Crystal, Space group, Theory, Result
ordered Ba0.5Sr0.5Ir, Amm2, r²SCAN, states at the Fermi level per eV per atom of its element (Ba 5d) 0.27; states at the Fermi level per eV per atom of its element (Sr 4d) 0.23; states at the Fermi level per eV per atom of its element (Ir 5d) 0.42
VRh4Al5, P4/mmm, r²SCAN, states at the Fermi level per eV per atom of its element (V 3d) 1.23; states at the Fermi level per eV per atom of its element (Rh 4d) 0.27; states at the Fermi level per eV per atom of its element (Al 3p) 0.14